Calculated properties

BEEF-vdW run on CrZrGe (space group I4/mmm, tetragonal), constrained to the ZrVGe lattice finished: calculated band gap = 0.0 eV
PBEsol run on MnFeCo4Ga2 (space group R3m), R3m order with 75% unlike pairs finished: cell volume per atom = 11 Å³/atom
HSE06 run on ordered Pb3ZnTe0.5S0.5Se3 (space group I4mm, tetragonal) finished: calculated Eg^dir = 0.503 eV
PBEsol+DMFT run on Pd3Pt3Fe (space group Cm, monoclinic) finished: max. long-lived d moment (PM state) = 2.914 μB, maximum short-time (τ = 0) d-shell moment = 3.056 μB